Calculated properties

Q: What does binary-encounter-Bethe (BEB) theory on Hartree-Fock orbitals with an ωB97M-V threshold give for gaseous c-C4H3F5 (name: 1,1,2,2,3-pentafluorocyclobutane) (remark: not checked against measurements)?
A: The total electron-impact ionization cross section at 100 eV is 11.1 Å², the total electron-impact ionization cross section at 200 eV is 10.2 Å², the total electron-impact ionization cross section at 500 eV is 6.72 Å² and the total electron-impact ionization cross section at 1000 eV is 4.27 Å².

Task: estimate the HSE06 on r2SCAN geometries result for a Ga atom (bonded to 4 O; 3.86 Å from the defect) at interstitial H (charge -1; as H on metal; nearest metals Ga at 1.6 Å, Zn at 3.0 Å, In at 3.0 Å, Zn at 3.1 Å and Ga at 3.2 Å) in amorphous InGaZnO4 (cooled at 270 K/ps) (remark: such values missed their lab check; a learned potential made the glass; usually not the lowest form at this charge; includes a lasting rearrangement of the glass; the sign means little, as η is near 1).
Answer: quadrupole coupling C_Q of ⁷¹Ga -19.4 MHz